Computed values

fragmentation of adsorbed WOF4 into adsorbed WOF3 and one fluorine adatom on the Si-terminated (112) face of tetragonal WSi2 with silicon predeposited at an areal density of 14.5 atoms/nm², surface cell area 1.24 nm² | RPBE//rev-vdW-DF2 (remark: the search may have missed a lower arrangement of the layer; the clean surface's value is doubtful; it binds differently on the clean surface) | energy of the transition state less that on the clean surface, both relative to the gas: 0.05 eV
the reaction MoCl4* → MoCl3* + Cl* on Mo(110) precovered with 10.7 CO per nm², 1.12 nm² cell | optB88-vdW//rev-vdW-DF2 (remark: the same calculation in rev-vdW-DF2 missed its lab check on clean surfaces' barriers; the saddle has no imaginary mode on a rigid slab; it binds differently on the clean surface) | energy of the transition state less that on the clean surface, both relative to the gas: 4.99 eV
reaction Ru(Me-amd)2(CO)2* → Ru(Me-amd)(CO)2* + Me-amd* on Al-terminated RuAl(100) precovered with 13.6 H per nm², 1.61 nm² cell, Me-amd: N,N'-dimethylacetamidinate | rev-vdW-DF2 (remark: this method missed its lab check on clean surfaces' barriers; the barrier may be far too high, as the path may not begin at the reactant's lowest pose; the clean surface was searched harder than the layer; DFT didn't follow the whole path; the clean surface's value is doubtful; it binds differently on the clean surface) | energy of the transition state less that on the clean surface, both relative to the gas: -1.17 eV
NbBr5* + Si* → NbBr4* + SiBr* on Si-terminated NbSi2(10-12) with a Si precoverage of 13.7 per nm², surface cell area 1.53 nm² | r2SCAN+rVV10//rev-vdW-DF2 (remark: the same calculation in rev-vdW-DF2 missed its lab check on clean surfaces' barriers; the layer has a lower arrangement that the search missed; the surface itself rearranges) | energy of the transition state less that on the clean surface, both relative to the gas: 1.39 eV
Si3H8* dissociation to SiH3SiH2SiH2* + H* on the (111) face of Si-terminated CoSi2 carrying 1.8 PF3 per nm², surface cell area 1.12 nm² | optB88-vdW//rev-vdW-DF2 (remark: the same calculation in rev-vdW-DF2 missed its lab check on clean surfaces' barriers; the clean surface's value is doubtful; it binds differently on the clean surface) | energy of the transition state less that on the clean surface, both relative to the gas: 0.14 eV
reaction Ir(C2H4)2(acac)* → Ir(CH3C(O)CC(CH3)O)(C2H4)2* + H* on Ir(211) precovered with 7.7 NH per nm², 1.82 nm² cell, acac: acetylacetonate | RPBE//rev-vdW-DF2 (remark: the barrier may be far too high, as the path may not begin at the reactant's lowest pose; it binds differently on the clean surface) | energy of the transition state less that on the clean surface, both relative to the gas: 3.52 eV
reaction NiCp(NO)* → Ni(NO)* + (Cp)* on Si-terminated NiSi2(111) precovered with 15.6 Si per nm², surface cell area 1.15 nm² | r2SCAN+rVV10//rev-vdW-DF2 (remark: the same calculation in rev-vdW-DF2 missed its lab check on clean surfaces' barriers; the surface itself rearranges; the clean surface was searched harder than the layer; only an estimate, as no saddle converged) | energy of the transition state less that on the clean surface, both relative to the gas: 1.08 eV
the reaction Ni(CH2CHCH2)(Cp)* → Ni(CH2CHCH)(Cp)* + H* on Ni-terminated δ-Ni2Si(100) (axes b < a < c) precovered with 3.8 Cl per nm², 1.05 nm² cell | optB88-vdW//rev-vdW-DF2 (remark: the same calculation in rev-vdW-DF2 missed its lab check on clean surfaces' barriers; the barrier may be too high, as the path starts above the reactants' lowest state; the layer rearranges into a higher form than its reference, and a lower one may exist; it binds differently on the clean surface) | energy of the transition state less that on the clean surface, both relative to the gas: 0.77 eV
reaction SiCH3* → CH3* + Si* on Si-terminated TaSi2(10-12) precovered with 11.8 Si per nm², surface cell area 1.53 nm² | r2SCAN+rVV10//rev-vdW-DF2 (remark: the same calculation in rev-vdW-DF2 missed its lab check on clean surfaces' barriers; the barrier may be too high, as the path starts above the reactants' lowest state) | energy of the transition state less that on the clean surface, both relative to the gas: 0.48 eV
the reaction RhCl(PF3)2* → Rh(PF3)2* + Cl* on Rh(211) precovered with 7.3 CO per nm², 1.78 nm² cell | optB88-vdW//rev-vdW-DF2 (remark: the same calculation in rev-vdW-DF2 missed its lab check on clean surfaces' barriers; the clean surface's value is doubtful) | energy of the transition state less that on the clean surface, both relative to the gas: 1.01 eV
elementary step SiH3Cl* → SiH2Cl* + H* on the Cl-precovered (6.3 per nm²) Si-terminated PtSi(011) surface, axes b < a < c, surface cell area 1.58 nm² | optB88-vdW//rev-vdW-DF2 (remark: the same calculation in rev-vdW-DF2 missed its lab check on clean surfaces' barriers; the clean surface was searched harder than the layer; it binds differently on the clean surface) | energy of the transition state less that on the clean surface, both relative to the gas: 0.43 eV
surface reaction RhCl3* + H* → RhCl2* + HCl* on an Al/Rh-terminated RhAl(110) slab precovered with 11.9 H adatoms per nm², surface cell area 1.01 nm² | RPBE//rev-vdW-DF2 (remark: the layer rearranges into a higher form than its reference, and a lower one may exist; the clean surface's value is doubtful) | energy of the transition state less that on the clean surface, both relative to the gas: 1.58 eV
reaction Ni(tmeda)Cl2* → Ni(tmeda)Cl* + Cl* on Ni/Si-terminated NiSi(111) precovered with 2.6 Si per nm², 1.54 nm² cell, tmeda: tetramethylethylenediamine | r2SCAN+rVV10//rev-vdW-DF2 (remark: the same calculation in rev-vdW-DF2 missed its lab check on clean surfaces' barriers; the surface itself rearranges; may be bound too weakly, as this method favours another spin; further bonds break past the saddle; it binds differently on the clean surface) | energy of the transition state less that on the clean surface, both relative to the gas: 0.67 eV
reaction RhF6* → RhF5* + F* on Si-terminated MnP-type RhSi(011) (axes b < a < c) precovered with 10.1 F per nm², surface cell area 1.58 nm² | RPBE//rev-vdW-DF2 (remark: the layer has a lower arrangement that the search missed; the saddle has no imaginary mode on a rigid slab; a structure isn't fully relaxed; the surface itself rearranges; the layer rearranges into a higher form than its reference, and a lower one may exist; may include a further rebuilding of the surface) | energy of the transition state less that on the clean surface, both relative to the gas: 1.67 eV
reaction Ru(Me-amd)2(CO)2* → Ru(CH3NC(CH3)NCH2)(Me-amd)(CO)2* + H* on Ru(0001) precovered with 12.6 Si per nm², 1.59 nm² cell, Me-amd: N,N'-dimethylacetamidinate | RPBE//rev-vdW-DF2 (remark: the layer has a lower arrangement that the search missed; the surface itself rearranges; the search may have missed a lower arrangement of the layer; the clean surface was searched harder than the layer; it binds differently on the clean surface; the clean surface's cell may differ in width) | energy of the transition state less that on the clean surface, both relative to the gas: 1.16 eV
Br transfer to the surface (MoO2Br2* → MoO2Br* + Br*) on the Si-terminated Mo3Si(110) slab with a preadsorbed O layer of 11.8 atoms nm⁻², surface cell area 1.35 nm² | RPBE//rev-vdW-DF2 (remark: the layer has a lower arrangement that the search missed; the saddle has no imaginary mode on a rigid slab; the surface itself rearranges; the layer rearranges into a higher form than its reference, and a lower one may exist) | energy of the transition state less that on the clean surface, both relative to the gas: 1.55 eV